First-principles data

Calculations on an interstitial hafnium atom (Hf_{i}) in monoclinic zirconium oxide [P21/c] (in the lowest form on its migration path) with GGA-PBEsol (remark: a rival form or path lies close; not checked against measurements) yield a lowest principal value of the elastic dipole (positive if it expands the crystal) (charge +4, Fermi level at the valence band top) of 10.6 eV, a middle principal value of the elastic dipole (positive if it expands the crystal) (charge +4, Fermi level at the valence band top) of 22.4 eV and a highest principal value of the elastic dipole (positive if it expands the crystal) (charge +4, Fermi level at the valence band top) of 31.1 eV. With B2GP-PLYP-D3(BJ)//ωB97X-D3(BJ), we obtain for the gas-phase dissociative electron attachment e⁻ + Al(MeCp) → Al + MeCp⁻ (remark: not checked against measurements) a thermochemical threshold energy at 0 K of 2.27 eV. Calculations on gaseous Cu(hfac)2 (hfac: hexafluoroacetylacetonate) with PBE0-D3(BJ) yield a Cu-O distance (centre to ligand) of 1.91 Å, an intrinsic atomic orbital charge on the central Cu of 1.30 e and a Bader charge on the central Cu of 1.28 e. Calculations on the band of the skeletal bend at OH bonded to two Sr and Ti (mixed with the skeletal bend at OH bonded to two Sr; 3 modes per cell) on hydroxylated tetragonal SrTiO3(001), SrO-ended, with 3.3 OH that bridge two Sr and 3.3 lattice OH per nm² (1.2 nm² cell) with r2SCAN+rVV10 (remark: such values missed their lab check in r2SCAN+rVV10; the real surface's full reconstruction is left out; less sure, as it couples to atoms that were held) yield a harmonic wavenumber of the band's lowest mode of 466 cm-1 and a harmonic wavenumber of the band's highest mode of 471 cm-1. With harmonic transition-state theory on optB88-vdW//rev-vdW-DF2, we obtain for SiHN(CH3)2* → N(CH3)2* + SiH* on Si-terminated PtSi(011) (b < a < c) (remark: the same calculation in rev-vdW-DF2 missed its lab check on barriers) a log10 of the forward rate constant in s⁻¹ (200 °C) of 8.1, a log10 of the forward rate constant in s⁻¹ (300 °C) of 9.0, a log10 of the forward rate constant in s⁻¹ (400 °C) of 9.6 and a log10 of the backward rate constant in s⁻¹ (300 °C, per site at unit coverages) of 7.5. Calculations on the reaction Hf* + 4 F* + 3 SiBr4(g) → Hf vacancy + HfFBr3(g) + 3 SiFBr3(g) at a top Hf atom (originally bonded to 6 F) on HfF4 in the amorphous phase (1.39 nm² cell) with ωB97M-V//r2SCAN+rVV10 (remark: r2SCAN+rVV10 missed its lab check on which materials etch; one site of one small amorphous model) yield an overall reaction energy per atom removed of 2.02 eV. Calculations on wurtzite AlN with Mg on 4.17% of the cation sites and Ti on 4.17% of the cation sites (stress-free, one quasi-random Al44Mg2Ti2N48 cell) with r²SCAN (remark: the same calculation in r2SCAN+rVV10 missed its lab check) yield an optical permittivity perpendicular to c of 4.35 and an optical permittivity along c of 4.58. With PBE0-D3(BJ)//ωB97X-D3(BJ), we obtain for gaseous CrO2H(OiPr) (name: hydrido(isopropoxo)dioxochromium) (remark: not checked against measurements; the double hybrid and the other functionals disagree) a vertical ionization energy of 10.84 eV, an adiabatic ionization energy (the cation is rearranged) of 7.21 eV, a vertical electron affinity of 2.01 eV, an adiabatic electron affinity of 2.67 eV and an anion vertical detachment energy of 3.24 eV. Calculations on 3-atom Fe cluster on the Ru(0001) surface (lowest form found, unreacted with the surface) with r2SCAN+rVV10 (remark: this method missed its lab check; its magnetic state differs between methods) yield a binding energy per atom against isolated adatoms (positive if bound) of 0.11 eV, an energy to detach one atom as an isolated adatom of 0.27 eV, an energy per atom relative to the bulk metal of 0.41 eV and a binding energy per atom against free atoms (positive if bound) of 4.48 eV. With r2SCAN + Landauer transport, we obtain for Si impurity at the bcc Mo Σ5 (310)[001] symmetric tilt GB (substituting for Mo, 1.27 solute atoms per nm²) (remark: this method missed its lab check on pure metals' clean boundaries) a specific resistance added to the clean boundary's of 0.104 fΩ m², a specific resistance of 0.771 fΩ m², a mean electron reflection probability of 48.6 % and a Landauer conductance per area of 0.6305 ×10¹⁵ S/m². With HSE06 on r2SCAN geometries, we obtain for Ga on Si's site at the 90° Shockley partial in Si [Fd-3m] (Burgers vector 1/6⟨112⟩, line along ⟨110⟩, glide plane (111), core structure: glide set, with the double-period reconstruction, one defect per 15.4 Å of line) (remark: the same calculation in r2SCAN missed its lab check) a binding energy to the dislocation (positive if they attract, charge -1) of 0.41 eV. Calculations on the reaction P=O + NH3 → P(NH2)-OH of one molecule with one P=O bond in amorphous phosphosilicate with a 1:8 phosphorus-to-silicon atom ratio (represented by Si32P4O74) (at one 1.45 Å bond picked as typical, with the attacked P bonded to 4 O, and the double bond's O to 1 P) with PBE0-D3(BJ) on r2SCAN+rVV10 geometries (remark: the same calculation in r2SCAN+rVV10 missed its lab check on reaction energies; the glass is a bond-switching model; other bonds change too) yield a reaction energy (from the free gas and the empty glass, negative if favourable) of 0.53 eV. Calculations on adsorbed COH on Si-terminated NiSi2(111) with optB88-vdW//rev-vdW-DF2 (remark: the same calculation in rev-vdW-DF2 missed its lab check) yield a formation energy (against CH4(g), H2O(g) and H2(g)) of 2.78 eV. With transition-state theory on r2SCAN+rVV10, we obtain for the reaction Si-O + H2O → Si-OH + H-O of one molecule with one Si-O bond in amorphous Si40O70 (SiOₓ, x = 1.75) (at one 1.63 Å bond picked for a low transition state, with the attacked Si bonded to 4 O, and the leaving O to 2 Si at an angle of 137° to the bond) (remark: not checked against measurements; the glass is a bond-switching model; no tunnelling or back reaction) a log10 of the prefactor in s⁻¹ (including the zero-point term, 25 °C) of 12.9, a log10 of the rate constant in s⁻¹ (once the molecule is beside the bond, 400 °C) of 5.7, a log10 of the rate per bond in s⁻¹ (in equilibrium with the gas at 1 bar, 400 °C) of 2.9, a log10 of the prefactor in s⁻¹ (including the zero-point term, 400 °C) of 12.0, a log10 of the rate constant in s⁻¹ (once the molecule is beside the bond, 900 °C) of 8.1 and a log10 of the rate per bond in s⁻¹ (in equilibrium with the gas at 1 bar, 900 °C) of 4.0. With rev-vdW-DF2//r2SCAN+rVV10, we obtain for the reaction HfCl4 → HfCl3* + Cl* at a full inhibitor layer of hexafluoroacetylacetone (enol) (bound by Hhfac → C5HO2F6* + ½ H2; 2.0 per nm²), less one molecule per cell, on bare (110) face of tungsten (1.48 nm² cell) (remark: not checked against measurements) a transition-state energy (relative to the separated reactants) of -2.12 eV, a shift of the transition-state energy by the inhibitor (inhibited less uninhibited surface, each at its best site) of 0.50 eV and a reaction energy (from the separated reactants to the adsorbed products) of -2.31 eV. Calculations on the reaction O-H* + WCl5 → O-WCl4* + HCl (first ligand exchange) on hydroxylated (0001) surface of α-Al2O3 with a bridging OH density of 15.3 nm⁻² (1.37 nm² cell) with rev-vdW-DF2//r2SCAN+rVV10 (remark: r2SCAN+rVV10 missed its lab check on barriers; the saddle covers only part of the step) yield an activation barrier (from the adsorbed state) of 0.13 eV, a transition-state energy (relative to the separated reactants) of -1.25 eV and an overall barrier (largest rise from any state to a later one, desorption included) of 0.85 eV. With rev-vdW-DF2//r2SCAN+rVV10, we obtain for the reaction Mg (adatom) + In (top layer) → Mg (top layer) + In (adatom) (incorporation of an adatom) on clean InN(11-20) (1.40 nm² cell) (remark: not checked against measurements) an incorporation energy (negative if favourable) of -1.23 eV. Calculations on fluorine interstitial defect in amorphous In-Ga-Zn oxide of metal composition In:Ga:Zn = 4:1:1 (at a site where it rests at charge -1 as a fluoride ion, with F bonded to In at 2.13 Å, In at 2.17 Å, Fermi level at the conduction band minimum, against ½F2) with HSE06 (relaxed in HSE06) (remark: a learned potential made the glass; not checked against measurements; one site in one model; includes a lasting rearrangement of the glass) yield a formation energy (charge -1) of -3.02 eV. With r2SCAN (VASP), we obtain for Bi_Ag at the ISF on the (111) plane in elemental silver [Fm-3m] (remark: not checked against measurements) a segregation energy (on the site nearest the fault plane, negative if bound) of -0.052 eV. Calculations on a vacant silicon site (VSi) in zircon (ZrSiO4) (charge -1, spin 1/2, about C1 symmetry, nucleus: Si with 4 O at 1.62 to 1.63 Å, 2.94 Å from the atom with the most spin) with PBEsol on HSE06 geometries (remark: the state is in doubt; the isotropic part lacks core polarization) yield an isotropic ²⁹Si hyperfine coupling a of -0.06 MHz and an axial ²⁹Si hyperfine coupling b (A∥ = a + 2b) of -0.46 MHz. Calculations on the etch step HF(g) → F (on 1 Hf) + H (on 1 O) (HF splitting its H-F bond, starting over Hf and O) on amorphous HfO2 film surface carrying 6.7 fluorine atoms per nm² (1.19 nm² cell) with r2SCAN+rVV10 (remark: not checked against measurements; one patch of a glass that a learned potential made; the surface is metastable, as it has a lower form) yield an adsorption energy before reaction (negative if bound) of -0.65 eV, a reaction energy (from the separated reactants to the product) of -1.23 eV and an energy of the same dissociation (from the separated reactants to its lowest product found, which may be bonded otherwise than in the equation) of -1.30 eV. Calculations on a Zn atom (bonded to 4 O; 2.70 Å from the defect) (the lower in coupling of 2 such) at interstitial H (charge +1; as a hydroxyl; nearest metals Zn at 2.7 Å, Zn at 2.7 Å, Zn at 2.7 Å, Zn at 3.5 Å and In at 3.8 Å) in InGaZnO4 (amorphous, low density, 5.24 g/cm³) with HSE06 on r2SCAN geometries (remark: such values missed their lab check; a learned potential made the glass) yield a quadrupole coupling C_Q of ⁶⁷Zn of -23.9 MHz. With r²SCAN, we obtain for a Zn atom (neighbours O at 1.94, 2.02 and 2.03 Å; H at 1.65 Å; nearest metal Zn at 2.87 Å; 1.65 Å from the defect) at interstitial H (charge -1; as H on metal; nearest metals Zn at 1.7 Å, In at 1.8 Å, Zn at 2.6 Å, Zn at 3.1 Å and Ga at 3.2 Å) in a-In–Ga–Zn–O with cation ratio In:Ga:Zn = 5:1:3 (remark: such values missed their lab check; a learned potential made the glass; usually not the lowest form at this charge) a quadrupole coupling C_Q of ⁶⁷Zn of 23.8 MHz and a field-gradient asymmetry η of 0.22. With GGA-PBEsol, we obtain for interstitial manganese (Mn_{i}) diffusion in zinc(II) oxide (path: the lowest for long-range travel, charge +2) (remark: a rival form or path lies close; not checked against measurements) a migration volume (positive if pressure raises the barrier) of 1.7 Å³.